Simulation summary

DFT-HSE06 predicts that Cs2PbSe2O8 (space group R-3m, #166) (at the lattice parameters of Rb2PbSe2O8) has a theoretical direct band gap of 5.652 eV.
DD-PBE0 gives ordered BaS0.5Te0.5 (space group P4/mmm, #123) a theoretical VBM–CBM gap of 2.79 eV.
DFT-PBEsol predicts that LiNO2 (space group Imm2, #44) has a cell volume per atom of 10.1 Å³ per atom.
DFT-HSE06 gives FrK2I2Br (space group Cm, #8) (at the lattice parameters of FrRb2I2Br) a theoretical VBM–CBM gap of 4.49 eV.